Computed values

formula  symmetry  case  theory  theoretical bandgap [eV]
VNO2F6  Cmmm  at 2 GPa  HSE06+D3  5.10
Sr2HfFeO6  Fm-3m  -  HSE12  0.00
C6H11AuCl2S3  P212121  uniaxially strained by +2% along [001], zero transverse strain  DD-RSH-CAM  6.37
CaAg2Ge2  I4/mmm  -  WC  0.00
Ca2Pb4Se3S3  P2/m  -  HISS  1.72
FeCuNi3  Imm2  -  HSE06  0.00
Mg4Sn3  Immm  at 1 GPa  HSE06  0.00
TaCr2B4  Immm  -  SCAN  0.00